crystal	space group	system	theory	remark	Fermi contact term for ⁶⁹Ga [MHz]	⁶⁹Ga anisotropic hyperfine parameter b (A∥ = a + 2b) [MHz]
zinc-blende GaP	F-43m	N on P's site next to Si on Ga's site, charge 0, spin 1/2, about Cs symmetry, nucleus: Ga with 4 P at 2.36 to 2.38 Å, 7.37 Å from the atom with the most spin, mean of 2 alike	r²SCAN on HSE06 geometries	probably depends on the cell's size; the isotropic part lacks core polarization; in a test radical the isotropic part was over 25% off the all-electron value	118	2.87
monoclinic gallia	-	(Sn_Ga–Fe_Ga) defect complex, charge +1, spin 5/2, on the Ga site with 6 O at a mean 2.00 Å and the Ga site with 6 O at a mean 2.00 Å, about C1 symmetry, nucleus: Ga with 4 O at 1.83 to 1.86 Å, 3.26 Å from the atom with the most spin	HSE	the isotropic part lacks core polarization	4.87	0.79
hexagonal gallium(III) nitride	-	Ta_Ga defect, charge +1, spin 1/2, about Cs symmetry, nucleus: Ga with 4 N at 1.94 to 1.98 Å, 3.31 Å from the atom with the most spin	r²SCAN on HSE06 geometries	the isotropic part lacks core polarization; in a test radical the isotropic part was over 25% off the all-electron value	146	5.61
InGaZnO4	P2/m	Re on Ga's site, Ga and Zn ordered in rows, charge +2, spin 1, about Cs symmetry, nucleus: Ga with 4 O at 1.85 to 1.91 Å, 3.26 Å from the atom with the most spin	PBEsol on HSE06 geometries	the isotropic part lacks core polarization	74.7	1.96
cubic gallium(III) arsenide	-	(V_As–Sn_Ga) defect complex, charge +1, spin 1/2, about Cs symmetry, nucleus: Ga with 4 As at 2.45 to 2.47 Å, 4.15 Å from the atom with the most spin	PBEsol on HSE06 geometries	this charge is never the stable one; the isotropic part lacks core polarization	144	4.90
m-zirconium oxide	-	(Nb_Zr–Ga_Zr) defect complex, charge -1, spin 1/2, about C1 symmetry, nucleus: Ga with 5 O at 1.93 to 2.09 Å, part of the defect, 3.15 Å from the atom with the most spin	DD-PBE0 on HSE06 geometries	the isotropic part lacks core polarization	115	1.04